Crystal  Space group  System  Method  Computed Kohn–Sham gap in the local-density approximation (LDA) [eV]
LiMg₃Ti₂B₁₂  P6mm, no. 183  compare: mixture  DFT (LDA)  0.00